First-principles data

At the r2SCAN level, monoclinic TiHf2Sc3N6 (C2/m) shows a ρλ along the worst axis of 15.9 ×10⁻¹⁶ Ω m². According to r2SCAN, tetragonal AlMo2Si3 (P4mm) has a ρλ along the worst axis of 37.7 ×10⁻¹⁶ Ω m². At the r²SCAN+rVV10 level, rhombohedral InMgTe2 (R-3m) shows a ρλ along the worst axis of 26.9 ×10⁻¹⁶ Ω m². At the r2SCAN level, monoclinic In9Au11 (C2/m) shows a ρλ along the worst axis of 18.9 ×10⁻¹⁶ Ω m².